Computed values

Within HSE06, a substitutional Mo impurity at the W site (Mo$_{\mathrm{W}}$) in monoclinic zinc tungsten oxide (1 in 4) is found to have a computed widest band gap in the vicinity of the Fermi level of 4.209 eV and a computed gap between the highest occupied and lowest unoccupied levels of 4.209 eV.
Neutral antisite Si on the Sn sublattice (Si$_{\mathrm{Sn}}$) in ordered Sn$_{0.2}$Si$_{0.8}$ (Cm) (30-atom cell) was studied in r2SCAN+rVV10, where its computed widest band gap in the vicinity of the Fermi level equals 0.347 eV and its computed gap between the highest occupied and lowest unoccupied levels equals 0.347 eV.
monazite-type strontium selenate was studied in r²SCAN, where its computed widest band gap in the vicinity of the Fermi level equals 4.670 eV and its computed gap between the highest occupied and lowest unoccupied levels equals 4.670 eV.
Within CAM-B3LYP, a neutral Se vacancy (site 3 of 5) in In7GaTe3Se5 (P3m1) (48-atom cell) (remark: doubtful: the k-mesh, or the interpolation on it, may be too coarse) is found to have a computed widest band gap in the vicinity of the Fermi level of 2.460 eV and a computed gap between the highest occupied and lowest unoccupied levels of 2.460 eV.
LuPb$_{2}$SbO$_{6}$ (C2/m) was studied in r2SCAN+rVV10, where its computed widest band gap in the vicinity of the Fermi level equals 2.782 eV and its computed gap between the highest occupied and lowest unoccupied levels equals 2.782 eV.
Within MS0, Ag$_{2}$ZnSiO$_{4}$ (Pc) is found to have a computed widest band gap in the vicinity of the Fermi level of 0.854 eV and a computed gap between the highest occupied and lowest unoccupied levels of 0.854 eV.
Fe substituting for Si in SiWO5 (C2/c) (1 in 4) was studied in GW (G0W0 from r2SCAN), where its computed widest band gap in the vicinity of the Fermi level equals 1.919 eV and its computed gap between the highest occupied and lowest unoccupied levels equals 1.919 eV.
Within DD-PBE0, a substitutional Sb impurity at the As site (Sb$_{\mathrm{As}}$) in Rb$_{2}$SrCaAs$_{2}$ (P$\bar{4}$m2) (1 in 8) is found to have a computed widest band gap in the vicinity of the Fermi level of 2.028 eV and a computed gap between the highest occupied and lowest unoccupied levels of 2.028 eV.
A substitutional S impurity at the O site (S$_{\mathrm{O}}$) (next to 4 Ba and 2 Sr) in ordered Ba$_{0.75}$Sr$_{0.25}$O (Cmmm) (25% S) was studied in mBJ, where its computed widest band gap in the vicinity of the Fermi level equals 3.683 eV and its computed gap between the highest occupied and lowest unoccupied levels equals 3.683 eV.
Within r²SCAN, a substitutional P impurity at the Sb site (P$_{\mathrm{Sb}}$) (site 3 of 4) in ordered GaAs$_{0.5}$Sb$_{0.5}$ (P1) (1 in 8) is found to have a computed widest band gap in the vicinity of the Fermi level of 0.444 eV and a computed gap between the highest occupied and lowest unoccupied levels of 0.444 eV. In experiments on undoped GaAs0.5Sb0.5 (alloy, F-43m), the band gap is 0.81 eV.
Within GGA-PBEsol, a neutral Sb vacancy in AgSbS2 (P-1) (32-atom cell) is found to have a computed widest band gap in the vicinity of the Fermi level of 0.802 eV and a computed gap between the highest occupied and lowest unoccupied levels of 0.000 eV. In the lab, undoped AgSbS2 (phase not stated) shows a band gap of 1.73 eV.
Within HSE06, Cu2CdSiS4 (I-42m) is found to have a computed widest band gap in the vicinity of the Fermi level of 2.300 eV and a computed gap between the highest occupied and lowest unoccupied levels of 2.300 eV. In the lab, Cu2CdSiS4 (wurtz-stannite, Pmn21) shows a band gap of 2.45 eV (300 K, indirect).
Within AM05, ordered Sc$_{0.625}$Al$_{0.375}$N (R$\bar{3}$m) is found to have a computed widest band gap in the vicinity of the Fermi level of 0.322 eV and a computed gap between the highest occupied and lowest unoccupied levels of 0.322 eV.
diarsenic triselenide (C2/m) was studied in rVV10, where its computed widest band gap in the vicinity of the Fermi level equals 0.479 eV and its computed gap between the highest occupied and lowest unoccupied levels equals 0.479 eV. Experiment gives As2Se3 (amorphous) an optical gap of 1.76 eV (Tauc plot).
A neutral S vacancy (V$_{\mathrm{S}}$) (site 1 of 5) in W$_{3}$Mo$_{2}$S$_{5}$Se$_{5}$ (Cm) (30-atom cell) was studied in LDA, where its computed widest band gap in the vicinity of the Fermi level equals 0.561 eV and its computed gap between the highest occupied and lowest unoccupied levels equals 0.561 eV.
Neutral antisite Zn on the In sublattice (Zn$_{\mathrm{In}}$) in YInZnS$_{3}$ (Cmcm) (36-atom cell) was studied in HISS, where its computed widest band gap in the vicinity of the Fermi level equals 1.495 eV, its computed gap between the highest occupied and lowest unoccupied levels equals 1.495 eV, its net μ$_{spin}$ per cell equals 1 Bohr magnetons and its max. atomic spin moment m$_{s}$ equals 0.485 Bohr magnetons.
Within GGA-PBEsol, cadmium germanium nitride (I$\bar{4}$2d) is found to have a computed widest band gap in the vicinity of the Fermi level of 0.822 eV and a computed gap between the highest occupied and lowest unoccupied levels of 0.822 eV.
Cu substituting for Cd in Mg3CdO4 (Pmn21) (1 in 4) was studied in HSE06 (remark: doubtful), where its computed widest band gap in the vicinity of the Fermi level equals 3.307 eV.
elpasolite Rb$_{2}$NaCrF$_{6}$ was studied in r2SCAN0, where its computed widest band gap in the vicinity of the Fermi level equals 7.573 eV, its computed gap between the highest occupied and lowest unoccupied levels equals 7.573 eV and its max. atomic spin moment m$_{s}$ equals 2.599 Bohr magnetons.
Ge7S2Se4Te (Cm) was studied in rev-vdW-DF2, where its computed widest band gap in the vicinity of the Fermi level equals 0.226 eV and its computed gap between the highest occupied and lowest unoccupied levels equals 0.226 eV.
Within r²SCAN, the Cl_{Se} defect in Ag₂BeSe₄Sn (I4̄, #82) (1 out of 16) (remark: doubtful) is found to have a computed widest band gap in the vicinity of the Fermi level of 0.633 eV.
P substituting for Mg in rock-salt MgSe (Fm-3m) (1 in 16) was studied in RS-DDH (remark: doubtful), where its computed widest band gap in the vicinity of the Fermi level equals 1.361 eV. As measured, undoped MgSe (zinc blende, F-43m) has a band gap of 4.05 eV (300 K).
Ge$_{3}$Zr$_{2}$TiO$_{9}$ (P3) was studied in LDA, where its computed widest band gap in the vicinity of the Fermi level equals 2.308 eV and its computed gap between the highest occupied and lowest unoccupied levels equals 2.308 eV.
Within TM, a substitutional Ga impurity at the Zn site (Ga$_{\mathrm{Zn}}$) (site 1 of 7) in ordered Mg$_{0.125}$Zn$_{0.875}$O (R3m) (1 in 21) (remark: doubtful) is found to have a computed widest band gap in the vicinity of the Fermi level of 0.332 eV.